DFT results

the gas-phase dissociative electron attachment e⁻ + Ga(NEt2) → Ga + NEt2⁻ was studied in CCSD(T)//ωB97X-D3(BJ) (remark: not checked against measurements), where its thermochemical threshold energy at 0 K equals 2.44 eV. dissociative electron attachment to gas-phase OH producing O⁻ and H was studied in r²SCAN-D4//ωB97X-D3(BJ) (remark: not checked against measurements), where its thermochemical threshold energy at 0 K equals 2.94 eV. dissociative electron attachment to gas-phase GaF producing Ga⁻ and F was studied in CCSD(T)//ωB97X-D3(BJ) (remark: not checked against measurements; an atom's spin-orbit lowering may be too small), where its thermochemical threshold energy at 0 K equals 5.74 eV. Within B2GP-PLYP-D3(BJ)//ωB97X-D3(BJ), the gas-phase ion-pair dissociation e⁻ + PtO₃ → PtO₂⁺ + O⁻ + e⁻ (remark: not checked against measurements; the double hybrid and the other functionals disagree) is found to have a thermochemical threshold energy at 0 K of 13.72 eV. Within B2GP-PLYP-D3(BJ)//ωB97X-D3(BJ), dissociative electron ionisation of an isolated VF₅ molecule giving neutral VF₄, F⁺ and 2 outgoing electrons (remark: not checked against measurements; a structure keeps a stray imaginary mode) is found to have a thermochemical threshold energy at 0 K of 20.22 eV. Within PBE0-D3(BJ)//ωB97X-D3(BJ), the gas-phase ion-pair formation e⁻ + CH2SiMe3 → CH3Si(CH2)CH3⁺ + CH3⁻ + e⁻ (parent molecule: trimethylsilylmethyl radical) (remark: not checked against measurements) is found to have a thermochemical threshold energy at 0 K of 10.00 eV. the gas-phase dissociative ionization e⁻ + WSF4 → WF4 + S⁺ + 2 e⁻ was studied in r²SCAN-D4//ωB97X-D3(BJ) (remark: not checked against measurements), where its thermochemical threshold energy at 0 K equals 15.70 eV. Within r²SCAN-D4//ωB97X-D3(BJ), the gas-phase dissociative electron attachment e⁻ + GaMe2(iBu) → GaMe2 + iBu⁻ (remark: not checked against measurements) is found to have a thermochemical threshold energy at 0 K of 2.92 eV. the dissociation of an isolated MnOBr molecule into MnBr and O⁻ upon capture of a free electron was studied in ωB97M-V//ωB97X-D3(BJ) (remark: not checked against measurements; spin-contaminated), where its thermochemical threshold energy at 0 K equals 2.57 eV. Within CCSD(T)//ωB97X-D3(BJ), ion-pair production in the gas phase (e + NiPr₂ → CH₃CHNCH(CH₃)₂⁺ + CH₃⁻ + e) (parent molecule: diisopropylaminyl radical) (remark: not checked against measurements) is found to have a thermochemical threshold energy at 0 K of 9.27 eV. Within B2GP-PLYP-D3(BJ)//ωB97X-D3(BJ), the gas-phase dissociative ionization e⁻ + InMe(OH2) → InMe + H2O⁺ + 2 e⁻ (remark: not checked against measurements) is found to have a thermochemical threshold energy at 0 K of 12.70 eV. Within ωB97M-V//ωB97X-D3(BJ), the gas-phase dissociative electron attachment e⁻ + SnF(OH)2 → Sn(OH)2 + F⁻ (remark: not checked against measurements) is found to have a thermochemical threshold energy at 0 K of -0.46 eV. the gas-phase ion-pair formation e⁻ + AlH2(NH2) → AlH2⁺ + NH2⁻ + e⁻ was studied in r²SCAN-D4//ωB97X-D3(BJ) (remark: not checked against measurements), where its thermochemical threshold energy at 0 K equals 11.17 eV. the gas-phase dissociative ionization e⁻ + RuOBr → RuBr + O⁺ + 2 e⁻ was studied in B2GP-PLYP-D3(BJ)//ωB97X-D3(BJ) (remark: not checked against measurements; a ground state's spin is unsure), where its thermochemical threshold energy at 0 K equals 18.47 eV. the gas-phase dissociative electron attachment e⁻ + MoCl(OEt) → MoCl + OEt⁻ was studied in ωB97M-V//ωB97X-D3(BJ) (remark: not checked against measurements), where its thermochemical threshold energy at 0 K equals 1.96 eV. Within ωB97M-V//ωB97X-D3(BJ), dissociative ionization of gas-phase HfF(NH₃) by electron impact to give Hf(NH₃)⁺ + F + 2e⁻ (remark: not checked against measurements) is found to have a thermochemical threshold energy at 0 K of 12.39 eV. Within ωB97M-V//ωB97X-D3(BJ), the gas-phase dissociative ionization e⁻ + Si(O)HMe → Si(O)H + CH3⁺ + 2 e⁻ (remark: not checked against measurements) is found to have a thermochemical threshold energy at 0 K of 13.36 eV. Within ωB97M-V//ωB97X-D3(BJ), the gas-phase dissociative ionization e⁻ + InCl2(NSi2H6) → InCl2⁺ + NSi2H6 + 2 e⁻ (remark: not checked against measurements) is found to have a thermochemical threshold energy at 0 K of 11.31 eV. the gas-phase dissociative electron attachment e⁻ + InF3(SMe2) → InF2(SMe2) + F⁻ was studied in r²SCAN-D4//ωB97X-D3(BJ) (remark: not checked against measurements), where its thermochemical threshold energy at 0 K equals 1.34 eV. Within B2GP-PLYP-D3(BJ)//ωB97X-D3(BJ), the gas-phase ion-pair formation e⁻ + Ta(NtBu)Cl → TaCl⁻ + NtBu⁺ (rearranged) + e⁻ (remark: not checked against measurements; includes a large, rough spin-orbit shift) is found to have a thermochemical threshold energy at 0 K of 11.14 eV. Within r²SCAN-D4//ωB97X-D3(BJ), the gas-phase dissociative electron attachment e⁻ + IrCp(CO)(PF3) → IrCp(CO) + PF3⁻ (remark: not checked against measurements; a ground state's spin is unsure) is found to have a thermochemical threshold energy at 0 K of 3.17 eV. Within CCSD(T)//ωB97X-D3(BJ), the gas-phase electron-impact dissociative ionization ZnCl(NSi₂H₆) + e⁻ → NSi₂H₆⁺ (rearranged) + ZnCl + 2e⁻ (remark: not checked against measurements) is found to have a thermochemical threshold energy at 0 K of 9.89 eV. the gas-phase ion-pair formation e⁻ + MoO2Cl2(NHMe2) → MoO2Cl(NHMe2)⁺ + Cl⁻ + e⁻ was studied in ωB97M-V//ωB97X-D3(BJ) (remark: not checked against measurements), where its thermochemical threshold energy at 0 K equals 6.95 eV. the gas-phase ion-pair formation e⁻ + FeCp(SiH3)(CO)2 → FeCp(SiH3)(CO)⁻ + CO⁺ + e⁻ was studied in r²SCAN-D4//ωB97X-D3(BJ) (remark: not checked against measurements; the double hybrid and the other functionals disagree), where its thermochemical threshold energy at 0 K equals 14.38 eV.